| Formula | Symmetry | Method | Result |
|---|---|---|---|
| Zr3AlC | Cmcm | r²SCAN | width of the spectral range with hyperbolic behavior 0.00 eV; chroma √(a*² + b*²) 4; color coordinate L* 72; a* (redness/greenness) 1; b* value 4; minimum plasma frequency over polarization directions 2.26 eV |
| Ta<sub>3</sub>Si<sub>2</sub> | P4/mbm, tetragonal | r²SCAN | width of the spectral range with hyperbolic behavior 0.00 eV; chroma √(a*² + b*²) 6; color coordinate L* 78; a* (redness/greenness) -1; b* value 6; minimum plasma frequency over polarization directions 3.03 eV |
| MgTi4N5 | Immm | r²SCAN | width of the spectral range with hyperbolic behavior 0.00 eV; chroma √(a*² + b*²) 30; color coordinate L* 58; a* (redness/greenness) 26; b* value 14; minimum plasma frequency over polarization directions 3.36 eV |
| Ag<sub>3</sub>Cu<sub>7</sub> | P4/mmm, tetragonal | r²SCAN+rVV10 | width of the spectral range with hyperbolic behavior 0.00 eV; chroma √(a*² + b*²) 9; color coordinate L* 89; a* (redness/greenness) 2; b* value 9; minimum plasma frequency over polarization directions 8.19 eV |
| SnY<sub>3</sub>Se<sub>2</sub> | C2/c, monoclinic | r²SCAN | width of the spectral range with hyperbolic behavior 0.00 eV; chroma √(a*² + b*²) 2; color coordinate L* 65.8; a* (redness/greenness) -1; b* value -1; minimum plasma frequency over polarization directions 3.64 eV |
| BiThSb | P4/nmm, tetragonal | r²SCAN | width of the spectral range with hyperbolic behavior 0.00 eV; chroma √(a*² + b*²) 6; color coordinate L* 76; a* (redness/greenness) -6; b* value -2; minimum plasma frequency over polarization directions 3.34 eV |
| Ir<sub>2</sub>Rh<sub>7</sub> | P-31m, trigonal | r²SCAN | width of the spectral range with hyperbolic behavior 0.00 eV; chroma √(a*² + b*²) 3; color coordinate L* 92; a* (redness/greenness) -1; b* value 3; minimum plasma frequency over polarization directions 8.11 eV |
| ScHfGaGe3 | Amm2 | r²SCAN | width of the spectral range with hyperbolic behavior 0.00 eV; chroma √(a*² + b*²) 2; color coordinate L* 78; a* (redness/greenness) 2; b* value -1; minimum plasma frequency over polarization directions 4.10 eV |
| Rh<sub>6</sub>SrSi<sub>4</sub> | P-6m2, hexagonal | r²SCAN | width of the spectral range with hyperbolic behavior 0.00 eV; chroma √(a*² + b*²) 6; color coordinate L* 79; a* (redness/greenness) -2; b* value 5; minimum plasma frequency over polarization directions 3.26 eV |
| Hf<sub>6</sub>CN<sub>2</sub> | P-31m, trigonal | r²SCAN | width of the spectral range with hyperbolic behavior 0.00 eV; chroma √(a*² + b*²) 9; color coordinate L* 71; a* (redness/greenness) -4; b* value 8; minimum plasma frequency over polarization directions 2.58 eV |
| Ni<sub>2</sub>YSi<sub>2</sub> | I4/mmm, tetragonal | r²SCAN+rVV10 | width of the spectral range with hyperbolic behavior 0.00 eV; chroma √(a*² + b*²) 8; color coordinate L* 70; a* (redness/greenness) 8; b* value 2; minimum plasma frequency over polarization directions 4.61 eV |
| Ti5Os | Cmmm | r²SCAN | width of the spectral range with hyperbolic behavior 0.00 eV; chroma √(a*² + b*²) 2; color coordinate L* 78; a* (redness/greenness) 1; b* value -2; minimum plasma frequency over polarization directions 2.97 eV |
| ScReAl | Imma | r²SCAN | width of the spectral range with hyperbolic behavior 0.00 eV; chroma √(a*² + b*²) 1; color coordinate L* 77.9; a* (redness/greenness) -1; b* value 1; minimum plasma frequency over polarization directions 4.24 eV |
| Sc<sub>4</sub>CSb<sub>2</sub> | I4/mmm, tetragonal | r²SCAN | width of the spectral range with hyperbolic behavior 0.00 eV; chroma √(a*² + b*²) 5; color coordinate L* 65; a* (redness/greenness) 1; b* value -5; minimum plasma frequency over polarization directions 2.26 eV |
| Nb<sub>3</sub>ZrN<sub>4</sub> | Pm-3m, cubic | r²SCAN | width of the spectral range with hyperbolic behavior 0.00 eV; chroma √(a*² + b*²) 10; color coordinate L* 94; a* (redness/greenness) -1; b* value 10; minimum plasma frequency over polarization directions 9.18 eV |
| TiTe<sub>5</sub> | Cmcm, orthorhombic | r²SCAN+D4 | width of the spectral range with hyperbolic behavior 0.00 eV; chroma √(a*² + b*²) 1; color coordinate L* 72; a* (redness/greenness) -1; b* value 1; integrated solar absorptance A<sub>sol</sub> of an optically flat surface 51 % |
| HoIr3Ge7 | R-3c | r²SCAN | width of the spectral range with hyperbolic behavior 0.00 eV; chroma √(a*² + b*²) 0.0; color coordinate L* 76; a* (redness/greenness) 0.00; b* value 0.0; integrated solar absorptance A<sub>sol</sub> of an optically flat surface 49 % |
| NaIn2Ga | Pnma | r²SCAN+rVV10 | width of the spectral range with hyperbolic behavior 0.00 eV; chroma √(a*² + b*²) 2; color coordinate L* 87; a* (redness/greenness) 0.00; b* value -2; minimum plasma frequency over polarization directions 3.01 eV |
| Ta<sub>2</sub>CN | P4/mmm, tetragonal | r²SCAN | width of the spectral range with hyperbolic behavior 0.00 eV; chroma √(a*² + b*²) 11; color coordinate L* 94; a* (redness/greenness) -3; b* value 11; minimum plasma frequency over polarization directions 9.20 eV |
| SrNiSn2 | Cmcm | r²SCAN+rVV10 | width of the spectral range with hyperbolic behavior 0.00 eV; chroma √(a*² + b*²) 3; color coordinate L* 71; a* (redness/greenness) 3; b* value 0.0; minimum plasma frequency over polarization directions 3.89 eV |
| CaIn2Sb2 | P63/mmc | r²SCAN+rVV10 | width of the spectral range with hyperbolic behavior 0.00 eV; chroma √(a*² + b*²) 5; color coordinate L* 75; a* (redness/greenness) -1; b* value -5; integrated solar absorptance A<sub>sol</sub> of an optically flat surface 57 % |
| Al<sub>4</sub>InTi<sub>5</sub> | P4/mmm, tetragonal | r²SCAN | width of the spectral range with hyperbolic behavior 0.00 eV; chroma √(a*² + b*²) 2; color coordinate L* 76.1; a* (redness/greenness) -1; b* value 2; minimum plasma frequency over polarization directions 2.41 eV |
| Zr<sub>8</sub>C<sub>3</sub>N<sub>2</sub> | C2/m, monoclinic | r²SCAN | width of the spectral range with hyperbolic behavior 0.00 eV; chroma √(a*² + b*²) 9; color coordinate L* 75; a* (redness/greenness) 1; b* value 9; minimum plasma frequency over polarization directions 2.02 eV |
| cubic perovskite NiSrO<sub>3</sub> | - | r²SCAN | width of the spectral range with hyperbolic behavior 0.00 eV; chroma √(a*² + b*²) 26; color coordinate L* 78; a* (redness/greenness) -2; b* value 26; minimum plasma frequency over polarization directions 4.02 eV |
| Ta<sub>3</sub>S<sub>2</sub> | Aem2, orthorhombic | r²SCAN | width of the spectral range with hyperbolic behavior 0.00 eV; chroma √(a*² + b*²) 3; color coordinate L* 75.7; a* (redness/greenness) 1; b* value 3; integrated solar absorptance A<sub>sol</sub> of an optically flat surface 51 % |
| Bi<sub>2</sub>CuPd<sub>5</sub> | Pmma, orthorhombic | r²SCAN | width of the spectral range with hyperbolic behavior 0.00 eV; chroma √(a*² + b*²) 3; color coordinate L* 80.1; a* (redness/greenness) 0.00; b* value 3; minimum plasma frequency over polarization directions 3.21 eV |
| Nb3NiSi3 | C2/m | r²SCAN | width of the spectral range with hyperbolic behavior 0.00 eV; chroma √(a*² + b*²) 3; color coordinate L* 76; a* (redness/greenness) 1; b* value 3; minimum plasma frequency over polarization directions 2.49 eV |
| SnTc<sub>2</sub>Ti<sub>3</sub> | P4/mmm, tetragonal | r²SCAN | width of the spectral range with hyperbolic behavior 0.00 eV; chroma √(a*² + b*²) 1; color coordinate L* 81; a* (redness/greenness) 0.00; b* value -1; minimum plasma frequency over polarization directions 1.69 eV |
| SrCu2Sb2 | P4/nmm | r²SCAN | width of the spectral range with hyperbolic behavior 0.54 eV; chroma √(a*² + b*²) 11; color coordinate L* 69; a* (redness/greenness) -3; b* value -10; minimum plasma frequency over polarization directions 2.50 eV |
| AlInZr | I4<sub>1</sub>/amd, tetragonal | r²SCAN | width of the spectral range with hyperbolic behavior 0.00 eV; chroma √(a*² + b*²) 3; color coordinate L* 77; a* (redness/greenness) -2; b* value 2; minimum plasma frequency over polarization directions 3.06 eV |
| TiReSi | P-62m | r²SCAN | width of the spectral range with hyperbolic behavior 0.00 eV; chroma √(a*² + b*²) 3; color coordinate L* 80.8; a* (redness/greenness) -1; b* value 3; minimum plasma frequency over polarization directions 1.70 eV |
| Sn<sub>2</sub>Fe<sub>13</sub> | P-1, triclinic | r²SCAN | width of the spectral range with hyperbolic behavior 0.00 eV; chroma √(a*² + b*²) 3; color coordinate L* 77.9; a* (redness/greenness) 1; b* value 3; minimum plasma frequency over polarization directions 4.18 eV |